We ran DFT-r2SCAN on hexagonal scandium monotelluride (P-6m2, #187) and found that its phonon-limited resistivity at 300 K is 61.9 μΩ cm.
When eta-manganese(II) nitride (-1.5% biaxial strain in the (001) plane) is calculated with DFT-HSE06, the volume is 11.0 Å³/atom.
When Sc3AlSi2 (Immm) (+3.38% shear strain between [100] and [010]) is calculated with DFT (LDA), the theoretical band gap is 0.00 eV.
When CdHg3S3Se (R3m) is calculated with SevenNet-0 (machine-learned potential), the lowest optical phonon at the zone centre (negative if imaginary) is 18.87 cm⁻¹.
We ran DFT-PBEsol on cubic SbSnV6 (Pm-3, #200) and found that its energy of formation is -0.19 eV/atom.
We ran Stillinger-Weber (force field) on rhombohedral ordered Cd0.8Hg0.2S0.8Se0.2 (R3m, #160) and found that its shear modulus (Hill average) is 35.51 GPa, its Young's modulus (Hill average) is 88.89 GPa, its elastic constant C11 is 109.8 GPa, its elastic constant C12 is 35.22 GPa, its elastic constant C13 is 32.87 GPa and its elastic constant C33 is 114.8 GPa.
When trigonal tristrontium dibismuthide (P-3m1, #164) is calculated with SevenNet-0 (machine-learned potential), the lowest optical phonon at the zone centre (negative if imaginary) is 42.41 cm⁻¹.
We ran r2SCAN+rVV10 on monoclinic AlBN2 (Cm, #8) (-1.5% biaxial strain in the (001) plane) and found that its longest distance from N to its first shell of neighbours is 1.495 Å and its strain normal to the (001) plane is 0.439 %.
When hexagonal WC (P-6m2) (-1.5% biaxial strain in the (11-20) plane) is calculated with PET-MAD-S 1.6 (machine-learned potential) (remark: without LO-TO splitting), the top optical phonon is 624 cm-1.
When TiC (P-6m2) is calculated with SCAN (remark: doubtful), the mean Fermi velocity is 2.479 10⁵ m/s.
We ran DFT-r2SCAN on tetragonal Cd3LaLuSc (I4/mmm, #139) (on the lattice of LaLuScAg3) and found that its mean distance to the nearest neighbour is 3.043 Å and its mean distance from the Cd site to its first shell of neighbours is 3.261 Å.
When rock-salt InP (Fm-3m) (-2.25% uniaxial strain along [111], other dimensions held) is calculated with r2SCAN-L, the density of states within about 0.2 eV of the Fermi level is 0.519 states/eV per atom, the mean Fermi velocity is 6.621 10⁵ m/s, the energy relative to the unstrained cell is 4.426 meV/atom and the uniaxial stress, positive in tension is -2.983 GPa.
When CaPt3P (P4mm) is calculated with DFT-PBEsol, the energy of formation is -0.89 eV/atom.
We ran vdW-DF2 on tetragonal Ga4PtZn3 (P4/mmm, #123) (remark: doubtful: it relaxed to a cell whose proportions differ from the given one's by over 8%) and found that its density of states within about 0.2 eV of the Fermi level is 0.470 states/eV per atom.
When CaZn4O5 (I4/mmm) is calculated with DFT-HSE06, the theoretical smallest direct gap is 3.330 eV.
We ran r2SCAN+rVV10 on TaV2MoO6 (R3) (at 7.5 GPa) (remark: doubtful) and found that its net moment is 0.30 μB/atom.
When Mo2RuIr5Al4 (I4/mmm) (-0.8% uniaxial strain along [100]) is calculated with PET-MAD-S 1.6 (machine-learned potential), the energy relative to the unstrained cell is 0.825 meV/atom and the uniaxial stress, positive in tension is -2.392 GPa.
We ran MACE-MPA-0 (machine-learned potential) on Cd3Zn3SeTe5 (P3m1) (at 1.5 GPa) and found that its lowest optical phonon at the zone centre (negative if imaginary) is 18.15 cm⁻¹.
We ran DFT-HSE06 on α-germanium telluride (R3m, #160) (-0.5% uniaxial strain along [1-100]) and found that its lowest optical phonon at the zone centre (negative if imaginary) is 106.9 cm⁻¹.
When tetragonal Bi2CsMg4Sb (P4/mmm, #123) is calculated with DFT-PBEsol, the lowest optical phonon at the zone centre (negative if imaginary) is 42.41 cm⁻¹.
We ran DFT-r2SCAN on ZrTiV2S8 (C2/m) and found that its net moment is 0.17 μB/atom.
We ran DFT-r2SCAN on tetragonal ordered Hf1.5Zr0.5Sn (P-4m2, #115) and found that its volume is 22.5 Å³/atom.
When orthorhombic BeHg3S2Se2 (Fmm2, #42) (-2% biaxial strain in the (001) plane) is calculated with DFT-r2SCAN (remark: without LO-TO splitting), the top optical phonon is 519 cm-1.
We ran DFT-r2SCAN on W3MoSi8 (P4/mmm) and found that its phonon-limited resistivity at 300 K is 12.5 μΩ cm.